Calculated properties

We ran r2SCAN meta-GGA on ordered Mg₀.₇₅Cd₀.₂₅Se (P-43m, No. 215) and found that its λ (r2SCAN, 0.1 holes/atom) is 0.54, its Allen–Dynes log-average phonon frequency (0.1 holes/atom, r2SCAN) is 5.6 meV, its superconducting critical temperature Tc at a hole doping of 0.1 per atom (anisotropic theory, r2SCAN) is 0.8 K and its r2SCAN superconducting transition temperature at a doping of 0.1 holes per atom is 0.8 K. When Al₂SiTe (I-42d, No. 122) is calculated with r2SCAN meta-GGA, the λ (r2SCAN, 0.1 holes/atom) is 0.56, the Allen–Dynes log-average phonon frequency (0.1 holes/atom, r2SCAN) is 13.6 meV, the superconducting critical temperature Tc at a hole doping of 0.1 per atom (anisotropic theory, r2SCAN) is 2.2 K and the r2SCAN superconducting transition temperature at a doping of 0.1 holes per atom is 2.2 K. We ran r2SCAN meta-GGA on chalcopyrite zinc silicon diphosphide (I-42d, No. 122) and found that its λ (r2SCAN, 0.1 holes/atom) is 0.45, its Allen–Dynes log-average phonon frequency (0.1 holes/atom, r2SCAN) is 22.2 meV, its superconducting critical temperature Tc at a hole doping of 0.1 per atom (anisotropic theory, r2SCAN) is 1.8 K and its r2SCAN superconducting transition temperature at a doping of 0.1 holes per atom is 1.7 K. We ran r2SCAN meta-GGA on AgCNTe (R3m, No. 160) and found that its λ (r2SCAN, 0.1 holes/atom) is 0.31, its Allen–Dynes log-average phonon frequency (0.1 holes/atom, r2SCAN) is 4.5 meV, its superconducting critical temperature Tc at a hole doping of 0.1 per atom (anisotropic theory, r2SCAN) is 0.0 K and its r2SCAN superconducting transition temperature at a doping of 0.1 holes per atom is 0.0 K. When NaAlP2S6 (Fdd2) is calculated with r2SCAN meta-GGA, the λ (r2SCAN, 0.1 holes/atom) is 0.57, the Allen–Dynes log-average phonon frequency (0.1 holes/atom, r2SCAN) is 16.3 meV, the superconducting critical temperature Tc at a hole doping of 0.1 per atom (anisotropic theory, r2SCAN) is 3.1 K and the r2SCAN superconducting transition temperature at a doping of 0.1 holes per atom is 3.0 K. When In₂GeTe (I-42d, No. 122) is calculated with r2SCAN meta-GGA, the λ (r2SCAN, 0.1 holes/atom) is 0.50, the Allen–Dynes log-average phonon frequency (0.1 holes/atom, r2SCAN) is 8.1 meV, the superconducting critical temperature Tc at a hole doping of 0.1 per atom (anisotropic theory, r2SCAN) is 0.9 K and the r2SCAN superconducting transition temperature at a doping of 0.1 holes per atom is 0.9 K. When As₂SeS₂ (P2₁/c, No. 14) is calculated with r2SCAN meta-GGA, the λ (r2SCAN, 0.1 holes/atom) is 1.06, the Allen–Dynes log-average phonon frequency (0.1 holes/atom, r2SCAN) is 6.6 meV, the superconducting critical temperature Tc at a hole doping of 0.1 per atom (anisotropic theory, r2SCAN) is 5.9 K and the r2SCAN superconducting transition temperature at a doping of 0.1 holes per atom is 5.7 K. We ran r2SCAN meta-GGA on Cu₂CdSiTe₂Se₂ (Fmm2, No. 42) and found that its λ (r2SCAN, 0.1 holes/atom) is 0.24, its Allen–Dynes log-average phonon frequency (0.1 holes/atom, r2SCAN) is 9.7 meV, its superconducting critical temperature Tc at a hole doping of 0.1 per atom (anisotropic theory, r2SCAN) is 0.0 K and its r2SCAN superconducting transition temperature at a doping of 0.1 holes per atom is 0.0 K. When CuGa₂AsTe₂ (I-4m2, No. 119) is calculated with r2SCAN meta-GGA, the λ (r2SCAN, 0.1 holes/atom) is 0.23, the Allen–Dynes log-average phonon frequency (0.1 holes/atom, r2SCAN) is 9.6 meV, the superconducting critical temperature Tc at a hole doping of 0.1 per atom (anisotropic theory, r2SCAN) is 0.0 K and the r2SCAN superconducting transition temperature at a doping of 0.1 holes per atom is 0.0 K. We ran r2SCAN meta-GGA on AgCdGaTe3 (Cm) and found that its λ (r2SCAN, 0.1 holes/atom) is 0.24, its Allen–Dynes log-average phonon frequency (0.1 holes/atom, r2SCAN) is 5.9 meV, its superconducting critical temperature Tc at a hole doping of 0.1 per atom (anisotropic theory, r2SCAN) is 0.0 K and its r2SCAN superconducting transition temperature at a doping of 0.1 holes per atom is 0.0 K. We ran r2SCAN meta-GGA on FeSi-type RuGe and found that its λ (r2SCAN, 0.1 holes/atom) is 0.19, its Allen–Dynes log-average phonon frequency (0.1 holes/atom, r2SCAN) is 18.7 meV, its superconducting critical temperature Tc at a hole doping of 0.1 per atom (anisotropic theory, r2SCAN) is 0.0 K and its r2SCAN superconducting transition temperature at a doping of 0.1 holes per atom is 0.0 K. We ran r2SCAN meta-GGA on rhombohedral antimony tritelluride (R-3m, No. 166) and found that its λ (r2SCAN, 0.1 holes/atom) is 0.47, its Allen–Dynes log-average phonon frequency (0.1 holes/atom, r2SCAN) is 7.1 meV, its superconducting critical temperature Tc at a hole doping of 0.1 per atom (anisotropic theory, r2SCAN) is 0.7 K and its r2SCAN superconducting transition temperature at a doping of 0.1 holes per atom is 0.6 K. Experiment gives Sb2Te3 (monoclinic C2/m, metastable (quenched from high pressure)) a superconducting temperature of 1.75 K (polycrystal, fully superconducting below this, ambient pressure). When Mg2ZnTe3 (Cc) is calculated with r2SCAN meta-GGA, the λ (r2SCAN, 0.1 holes/atom) is 0.48, the Allen–Dynes log-average phonon frequency (0.1 holes/atom, r2SCAN) is 6.0 meV, the superconducting critical temperature Tc at a hole doping of 0.1 per atom (anisotropic theory, r2SCAN) is 0.5 K and the r2SCAN superconducting transition temperature at a doping of 0.1 holes per atom is 0.5 K. When CuGaGeTe₄ (I-4, No. 82) is calculated with r2SCAN meta-GGA, the λ (r2SCAN, 0.1 holes/atom) is 0.32, the Allen–Dynes log-average phonon frequency (0.1 holes/atom, r2SCAN) is 8.4 meV, the superconducting critical temperature Tc at a hole doping of 0.1 per atom (anisotropic theory, r2SCAN) is 0.0 K and the r2SCAN superconducting transition temperature at a doping of 0.1 holes per atom is 0.0 K. When Ga₄SnSb₂Se (I-42m, No. 121) is calculated with r2SCAN meta-GGA, the λ (r2SCAN, 0.1 holes/atom) is 0.65, the Allen–Dynes log-average phonon frequency (0.1 holes/atom, r2SCAN) is 10.9 meV, the superconducting critical temperature Tc at a hole doping of 0.1 per atom (anisotropic theory, r2SCAN) is 3.3 K and the r2SCAN superconducting transition temperature at a doping of 0.1 holes per atom is 3.3 K. When ordered Ga₀.₂₅Al₀.₇₅Sb (P-43m, No. 215) is calculated with r2SCAN meta-GGA, the λ (r2SCAN, 0.1 holes/atom) is 0.35, the Allen–Dynes log-average phonon frequency (0.1 holes/atom, r2SCAN) is 14.2 meV, the superconducting critical temperature Tc at a hole doping of 0.1 per atom (anisotropic theory, r2SCAN) is 0.2 K and the r2SCAN superconducting transition temperature at a doping of 0.1 holes per atom is 0.2 K. We ran r2SCAN meta-GGA on ordered Mg₀.₂Hg₀.₈S (I-4, No. 82) and found that its λ (r2SCAN, 0.1 holes/atom) is 0.28, its Allen–Dynes log-average phonon frequency (0.1 holes/atom, r2SCAN) is 6.8 meV, its superconducting critical temperature Tc at a hole doping of 0.1 per atom (anisotropic theory, r2SCAN) is 0.0 K and its r2SCAN superconducting transition temperature at a doping of 0.1 holes per atom is 0.0 K. When AgIn₃P₂Te₂ (P-4m2, No. 115) is calculated with r2SCAN meta-GGA, the λ (r2SCAN, 0.1 holes/atom) is 0.15, the Allen–Dynes log-average phonon frequency (0.1 holes/atom, r2SCAN) is 7.7 meV, the superconducting critical temperature Tc at a hole doping of 0.1 per atom (anisotropic theory, r2SCAN) is 0.0 K and the r2SCAN superconducting transition temperature at a doping of 0.1 holes per atom is 0.0 K. When CdSnGeSbP (P1, No. 1) is calculated with r2SCAN meta-GGA, the λ (r2SCAN, 0.1 holes/atom) is 0.42, the Allen–Dynes log-average phonon frequency (0.1 holes/atom, r2SCAN) is 7.9 meV, the superconducting critical temperature Tc at a hole doping of 0.1 per atom (anisotropic theory, r2SCAN) is 0.4 K and the r2SCAN superconducting transition temperature at a doping of 0.1 holes per atom is 0.4 K. We ran r2SCAN meta-GGA on Tl₂HfSeS₂ (P2₁/m, No. 11) and found that its λ (r2SCAN, 0.1 holes/atom) is 0.74, its Allen–Dynes log-average phonon frequency (0.1 holes/atom, r2SCAN) is 4.1 meV, its superconducting critical temperature Tc at a hole doping of 0.1 per atom (anisotropic theory, r2SCAN) is 1.7 K and its r2SCAN superconducting transition temperature at a doping of 0.1 holes per atom is 1.6 K. We ran r2SCAN meta-GGA on Cu2Ga2Te3Se (C2) and found that its λ (r2SCAN, 0.1 holes/atom) is 0.22, its Allen–Dynes log-average phonon frequency (0.1 holes/atom, r2SCAN) is 10.6 meV, its superconducting critical temperature Tc at a hole doping of 0.1 per atom (anisotropic theory, r2SCAN) is 0.0 K and its r2SCAN superconducting transition temperature at a doping of 0.1 holes per atom is 0.0 K.